First-principles data

compound, space group, case, theory, remark, result
yttrium nickel copper silicide YNiCuSi2, "I-4m2, no. 119", "(100) facet, 7.9 Å slab", r2SCAN, -, surface energy per unit area 1.87 J/m^2
NbSn2S5Se, "P1, no. 1", "point defect In_Sn (next to 6 S), substituted fraction x = 1/8", HSE06+D3(BJ), -, DOS near E_F (about ±0.4 eV) 0.144 states/eV per atom
strontium copper oxide Sr5Cu2O8, "I4/mmm, no. 139", "neutral point defect B_i, relative to the pure elements, supercell of 45 atoms", MACE-MPA-0 (machine-learned potential), -, E_form -3.99 eV
indium tin selenide InSn3Se4, "P4/mmm, no. 123", "neutral point defect Sn_Se (next to 1 In and 5 Sn), calculated in a cell of 32 atoms", r2SCAN, -, DOS near E_F (about ±0.4 eV) 0.263 states/eV per atom
palladium gold antimonide Pd3AuSb8, "R-3, no. 148", -, HSE06, -, DOS near E_F (about ±0.4 eV) 0.284 states/eV per atom
Y3Zn2Ga, -, "(110) film, about 8 Å thick, with Al for the outermost Ga", HSE06, -, calculated electronic band gap 0.00 eV
LaRhSi2, P21/m, "neutral Rh-on-Si antisite (3-fold site), 32-atom cell, from the pure elements", PBEsol, -, E_form 0.31 eV
Ti3Pd7, C2/m, "(100) surface, 20.6 Å film", r2SCAN, -, avg. NN distance r_NN 2.641 Å; vertical distance between the film's topmost and bottommost nuclei 19.07 Å; min. internuclear distance 2.477 Å
HfSn3S4Se4, P3m1, "neutral Sn vacancy (site 2 of 3), 36-atom cell, from the pure elements", LDA, doubtful: it includes the strain energy of another functional's geometry, E_form 3.08 eV
Ba2CaMg3 intermetallic, "P4/mmm, no. 123", "point defect Zr_Ca, 25% Zr substitution", optB86b-vdW, -, DOS near E_F (about ±0.4 eV) 1.004 states/eV per atom
Pd2ZnIn2 intermetallic, -, "slab cut parallel to the (100) plane, ~10 Å thick, indexed on the ordered crystal's axes, outermost In replaced by Sn", HSE06, -, E_vac − E_F 4.68 eV
ZrPtGa2 intermetallic, "Pnma, no. 62", "(001) facet, 14.8 Å slab", vdW-DF3-opt2, doubtful: it includes the strain energy of another functional's geometry, surface energy per unit area 1.99 J/m^2